formula & symmetry & system & theory & remark & result \\
\hline
CdZn3S2Se2 & R3m & - & PBEsol & - & formation energy -0.69 eV per atom \\
ordered Sc0.5In0.5N & P3m1, no. 156 & - & PET-OMat-S (machine-learned potential) & - & elastic constant C44 48.79 GPa \\
hafnium niobium nitride (Hf2NbN3) & Immm, no. 71 & - & MACE-MPA-0 (machine-learned potential) & - & volume 11.5 Å³ per atom \\
indium gallium aluminum nitride (InGaAl3N5) & R3m, no. 160 & - & PW91 & - & electron effective mass 0.23 electron masses \\
InGaSSe & P3m1, no. 156 & under biaxial strain of +3% in the (0001) plane, other dimensions fixed & PBE+D3(BJ) & - & mean distance to the nearest neighbour 2.534 Å; shortest distance from Se to its first shell of neighbours 2.529 Å; longest distance from Se to its first shell of neighbours 2.638 Å \\
In2Al2P3Bi & Pm, no. 6 & - & MACE-MPA-0 (machine-learned potential) & without LO-TO splitting & highest zone-center phonon 363 cm⁻¹ \\
NbP (niobium phosphide) & P63/mmc, no. 194 & keeping the VP lattice & LDA & - & mean distance to the nearest neighbour 2.356 Å; mean distance from the Nb site to its 6 nearest neighbours 2.356 Å \\
spinel HgAl2Se4 & - & - & PBE & - & lowest optical phonon at the zone centre (negative if imaginary) 49.83 cm⁻¹ \\